Zn3Al2Si3P8 (space group I-43m, No. 217) by LAK => bulk modulus 88 GPa
Cu2Zn2O3 (space group C2, No. 5) by DFT-r2SCAN => ΔE_f -1.11 eV/atom
Fe3ScRh2O9 (space group P63/mcm) by r2SCAN+U => energy gain ΔE of the lowest spin order identified, collinear or noncollinear, vs. the candidate's own order 20.0 meV per magnetic atom, stabilisation energy of non-collinear magnetic order at fixed crystal structure 22.2 meV per magnetic atom, angle between the nearest non-collinear spins 120 °, stabilisation energy of non-collinear magnetic order with respect to the lowest-energy collinear order 19.4 meV per magnetic atom, noncoplanar stabilization energy relative to the most stable coplanar or collinear spin configuration 0.0 meV per magnetic atom, energy gain of the most stable spin configuration, collinear or otherwise, over ferromagnetic alignment 273 meV per magnetic atom
AlMo3N5 (space group P4/nmm, No. 129) by DFT-r2SCAN => net magnetic moment μ 0.00 μB per atom
TaRu16Si15 (space group Fm-3m, No. 225) by DFT-r2SCAN => shear elastic modulus 124 GPa, elastic modulus 325 GPa
Ge (space group Fm-3m, No. 225) by DFT-r2SCAN => net magnetic moment μ 0.00 μB per atom
BiCuInSe4 (space group I-4m2, No. 119) by r2SCAN+rVV10 => mass per unit volume 6.86 g/cc, energy relative to competing phases 214 meV/atom, atomization energy per atom 3.13 eV/atom, DOS at E_F 0.57 per eV per atom
Y2MgO4 (space group P4/mmm, No. 123) by DFT-r2SCAN => net magnetic moment μ 0.00 μB per atom
HfGe4Bi5 (space group P1, No. 1) by r2SCAN+rVV10 => mass per unit volume 8.86 g/cc, energy relative to competing phases 116 meV/atom, atomization energy per atom 3.61 eV/atom, DOS at E_F 0.29 per eV per atom
Ca2RuO3(OH)3 (space group R3), (01-15) surface by r2SCAN+rVV10 (remark: may be polar) => surface energy 0.87 J/m2
Cu2RuO5 (space group P2_1, No. 4) by DFT-r2SCAN => mass per unit volume 6.01 g/cc, energy relative to competing phases 65 meV/atom, atomization energy per atom 4.33 eV/atom, DOS at E_F 0.30 per eV per atom
La8Fe4Ti4As3N12S (space group P4mm), (112) surface by DFT-r2SCAN => surface energy 1.09 J/m2
Sc3Fe3Si2B (space group P-62m), double counting: fixed, bands: pbesol, kelvin: 600 by PBEsol+DMFT at 600 K with a fixed double counting, paramagnetic => paramagnetic DMFT band gap 0.0 eV, effective mass enhancement from dynamical mean-field theory 2.06, DMFT-calculated electronic heat capacity coefficient per f.u. 59.4 mJ/(mol K²), largest long-lived local moment of the paramagnet along a single axis from dynamical mean-field theory 1.07 Bohr magnetons, largest instantaneous local magnetic moment along one axis from DMFT 2.06 Bohr magnetons
InSn2Sb (space group Pmma, No. 51) by r2SCAN+rVV10 => average volume per atom 35.3 Å3/atom
Zr3Cu5 (space group P-1) by DFT-r2SCAN => ΔE_f -0.10 eV/atom
VMo2Ge2 (space group P4/mbm, No. 127), double counting: fixed, bands: r2scan, kelvin: 600 by r2SCAN+DMFT at 600 K with a fixed double counting => magnetic-ion share of the DMFT DOS at the gap edge where that share is smaller (0 if gapless or if a wide band sets the gap) 0.00 %
Mg4V7Tc5O24 (space group R3), (10-11) surface by DFT-r2SCAN => surface energy 1.31 J/m2
Th2Fe9Si (space group P3m1, No. 156) by DFT-r2SCAN => ΔE_f -0.06 eV/atom
CBi (space group P2, No. 3) by r2SCAN+rVV10 => average volume per atom 21.7 Å3/atom
ε-NbN (space group P6_3/mmc, No. 194), (10-12) surface by DFT-r2SCAN => surface energy 1.68 J/m2
Co2MnO5(OH) (space group Pnma, No. 62) by DFT-r2SCAN => ΔE_f -1.41 eV/atom
VPd2 (space group Pnma, No. 62), (210) surface by DFT-r2SCAN => surface energy 1.68 J/m2
Mn2AlSn3Si3 (space group I4mm) by DFT-r2SCAN => shear elastic modulus 41 GPa, elastic modulus 105 GPa
PmUSn3 (space group P-4m2) by DFT-r2SCAN (remark: 4f moments left out) => largest site-resolved magnetic moment 2.53 Bohr magnetons, spontaneous magnetization 0.00 T, abs(P(E_F)) 0.00 %, lowest energy among non-FM spin configurations, referenced to FM -30 meV per magnetic atom